DFT results

[HSE06 hybrid DFT] near-interfacial V_O in an amorphous SiO2/InGaZnO4 bilayer, both layers amorphous, a-SiO2 side of interface 2, d = 5.6 Å (remark: one site in one model; shallow levels aren't counted): stable charge state q at EF = EV (amorphous InGaZnO4) = 2 e, thermodynamically stable charge state for EF at the a-InGaZnO4 CBM = 0.00 e
[RPBE on rescaled rev-vdW-DF2 geometries] outward Si diffusion at stepped Mo(321), 1.8 Si atoms/nm² coverage, out of the favoured site 2.15 to 4.3 Å below the surface into the favoured surface site (remark: not checked against measurements; metastable, as a structure with a displaced host atom lies over 1 eV lower; a whole plane shifted sideways, so it may depend on the slab's size; a lower route may have been missed; the saddle leads to a state with a displaced host atom; not the effective barrier, as the route passes a lower minimum that would trap the atom): saddle-point energy relative to the initial site, ZPE not included = 0.05 eV
[RPBE//rev-vdW-DF2] SiH3 adsorbed on Si-terminated IrSi(011) (axes b < a < c) with 15.3 Si per nm² adsorbed beforehand, cell cross-section 1.57 nm^2 (remark: the same calculation in rev-vdW-DF2 missed its lab check on clean surfaces; the layer is metastable): energy of formation from SiH4(g) and H2(g) = -0.57 eV
[r2SCAN+rVV10//rev-vdW-DF2] elementary step SiIOCH(CH2N(CH3)2)(CH3)* → SiI* + dmap* on Ni/Si-terminated NiSi(010), axis setting b < a < c, dmap: 1-dimethylamino-2-propoxide (remark: not checked against measurements): reaction energy for separately adsorbed reactants and products = -0.32 eV
[LC-ωPBE-D3(BJ)/SMD//B3LYP-D4] the aqueous cleavage of the Si-O bond of Si(OH)3-OGa(OH)2(H2O) (a cluster model of a silicate of Ga) by HF2⁻, 3 further explicit waters, etchant at 1 mol/L, associative path (remark: this method missed its lab check; the metal has fewer neighbors than in many solids, so may react far more easily than its film; the metal may hold too few waters; forms with a further bridge, which can be much lower, were left out): Gibbs free energy barrier at 25 °C (largest rise from the reactants or any preceding minimum) = 42.2 kJ/mol, log10 of the reaction rate per bond in 1/s from the Eyring equation at 25 °C with 1 M etchant = 5.4
[PBEsol ΔSCF on r2SCAN+rVV10 geometries] bare, unpassivated (111) Cu2O, surface Cu atom (bonded to 2 O; 0.7 Å below the adsorbate-free surface's top heavy atom) beside reacted SiHMe3 (split into C3H9Si (on O) and OH (with O from the slab, with no bond to the surface)), at a coverage of 0.81/nm² (remark: its lab check passed, but had no case like this; another termination may be more stable; the surface is metastable, as it has a lower form; includes a rearrangement of the slab; other products may be lower; less sure for a transition metal in a compound): ΔEB(Cu 2p3/2) relative to the substrate line = 0.31 eV
[r2SCAN ΔSCF] In-Ga-Zn oxide (amorphous, 2:3:1 metal atomic ratio), O atom (neighbours Ga at 1.86 Å (which has 4 O), Zn at 1.88 Å (4 O), In at 2.10 Å (6 O)), defect-free, melt-quenched sample 8 (remark: not checked against measurements; a learned potential made the glass): ΔBE(O 1s) relative to the O mean in the defect-free film = -0.28 eV
[PBE0-D3(BJ)/SMD//B3LYP-D4] reaction HOCl + SiH2(OH)(AsH2) → HCl + SiH2(OH)(OAsH2) in aqueous solution, in pure water, 1 M undissociated molecules, continuum solvation only (remark: checked against only a few measurements): ΔG at 25 °C = -283.2 kJ/mol